| crystal | space group | case | functional | remark | result |
|---|---|---|---|---|---|
| the reactant complex of the gas-phase ligand exchange SnCl4 + SiH3N(CH3)2 → Sn(N(CH3)2)Cl3 + SiH3Cl | - | singlet | PBE0-D3(BJ)//ωB97X-D3(BJ) | not checked against measurements | ΔH_298 with respect to the isolated reactants -44.6 kJ mol⁻¹ |
| self-supporting (100)-cut sheet of tetragonal anatase (I41/amd) TiO2 made up of 8 layers of cations | - | biaxial strain ε = -2%, bare surfaces | r2SCAN+rVV10 | not checked against measurements; the k-mesh can miss a band edge | average ionization potential of the two surfaces 7.38 eV; EA (average of both surfaces) 4.76 eV; calculated Eg (counting any surface states) 2.6 eV |
| alpha-quartz SiO2 | P3221 | Hf on Si's site next to a vacancy of O, net spin 0 μB at charge +2 and 1 μB at charge +1, in a metastable form at charge +1 | r2SCAN | it has rearranged away from the named sites; one charge is never the lowest (negative U); an unsure charge correction; from an extrapolated curve; such values missed their lab check | Franck–Condon relaxation energy in charge state +1 after a vertical transition from charge state +2 2.11 eV |
| amorphous In-Ga-Zn oxide (In:Ga:Zn = 1:1:2) | - | O atom (neighbours Zn at 1.95 Å (which has 5 O), Zn at 1.98 Å (4 O), In at 2.13 Å (4 O), Zn at 2.13 Å (4 O); 3.34 Å from the defect) at an O vacancy (charge +1; the missing O was bonded to 2 In and 2 Zn; nearest metals Zn at 1.9 Å, In at 2.0 Å, In at 2.5 Å, Zn at 3.0 Å and Ga at 3.4 Å) | LAK on r2SCAN geometries | not checked against measurements; a learned potential made the glass; this form is never the stable one in HSE06 | ¹⁷O Fermi contact term -49.4 MHz; principal ¹⁷O HFCC (smallest in magnitude) -37.1 MHz; intermediate-magnitude principal value of the ¹⁷O hyperfine tensor -37.3 MHz; largest-magnitude ¹⁷O A-tensor principal component -73.8 MHz |